{"formula": "InAl7N8", "sg": "Cm", "case": "Pd on Al's site, an ordered alloy, on the 2a site with 4 N neighbours at a mean 1.91 Å", "xc": "DD-RSH-CAM", "distance from the Pd atom to its nearest neighbour, N (charge +2) [Å]": 1.97, "displacement of the Pd atom from the lattice site (charge +2) [Å]": 0.03, "distance from the Pd atom to its nearest neighbour, N (charge +1) [Å]": 1.98, "displacement of the Pd atom from the lattice site (charge +1) [Å]": 0.02, "distance from the Pd atom to its nearest neighbour, N (charge 0) [Å]": 2.08, "displacement of the Pd atom from the lattice site (charge 0) [Å]": 0.03}